{"formula": "diamond-cubic germanium", "case": "Mn interstitial defect, at the measured lattice, charge +1, spin 2, about C3v symmetry, nucleus: Ge with 4 Ge at 2.45 Å, 4.91 Å from the atom with the most spin", "xc": "DD-PBE0 on HSE06 geometries", "remark": "the isotropic part lacks core polarization", "⁷³Ge Fermi contact hyperfine interaction [MHz]": 3.92, "⁷³Ge axial hyperfine parameter b (defined by A∥ = a + 2b) [MHz]": -0.08}
{"formula": "zinc-blende SiGe", "sg": "F-43m", "case": "Fe on Si's site, an ordered alloy, charge -1, spin 5/2, about Td symmetry, nucleus: Ge with 3 Si at 2.39 Å and 1 Fe at 2.43 Å, 2.43 Å from the atom with the most spin, mean of 4 alike", "xc": "PBEsol on HSE06 geometries", "remark": "the ground state is unsure; the isotropic part lacks core polarization", "⁷³Ge Fermi contact hyperfine interaction [MHz]": -4.05, "⁷³Ge axial hyperfine parameter b (defined by A∥ = a + 2b) [MHz]": -0.98}